1. A-type La2O3, Co_La, charge +2, spin 3, about Cs symmetry, nucleus: La with 7 O at 2.32 to 2.69 Å, 5.98 Å from the atom with the most spin: r2SCAN on HSE06 geometries (remark: hardly checked against measurements for such a metal; a lower, rearranged state exists; the isotropic part lacks core polarization) ¹³⁹La isotropic hyperfine coupling constant 0.75 MHz, lanthanum-139 axial hyperfine parameter b (with A∥ = a + 2b) 5.13 MHz